DFT results

We ran r²SCAN on Cu occupying Si sites at the (211) twin boundary of C11b MoSi2 (most stable solute configuration, Γ = 1/0.85 atoms/nm²) and found that its shortest Cu-Si distance from the solute is 2.41 Å, its shortest Cu-Mo distance from the solute is 2.74 Å, its Bader charge of the Cu solute is -0.03 e and its Voronoi volume of the Cu solute is 15.1 Å³.

We ran r²SCAN on Cu on the Co site at the coincidence interface between B20 CoSi(001) and Ti-terminated TiN(111) (ground-state solute site, one solute per 1.15 nm² of interface, lattice-matched at 6:15 surface cells with a 0° twist, TiN strained by 1.5% and -2.4%) (remark: an idealized interface, with no sites tried inside the TiN; the host has moments that may be an artifact; the interface was relaxed in a higher electronic state) and found that its shortest Cu-Si distance from the solute is 2.41 Å, its shortest Cu-Co distance from the solute is 2.57 Å, its shortest Cu-Ti distance from the solute is 2.85 Å, its Bader charge of the Cu solute is -0.12 e, its Hirshfeld magnetic moment of the Cu solute is 0.00 μB and its Voronoi volume of the Cu solute is 13.2 Å³.